Compound, Symmetry, Case, Functional, Result
(11-20)-oriented MgHg₂STe₂ surface, No. 156, 4.5 Å film, PET-OMAD-S (machine-learned potential), surface energy 0.2 J m⁻²
YAl4, Imma, -, r2SCAN meta-GGA, ΔH_f -0.4 eV per atom
(11-20)-oriented PtCoO₂ surface, No. 166, 7.0 Å film, DFT (PBEsol), magnetic moment per atom 0.2 μ_B/atom
Ba₂YTaO₆, No. 225, -, SevenNet-l3i5 (machine-learned potential), ΔH_f -3.2 eV per atom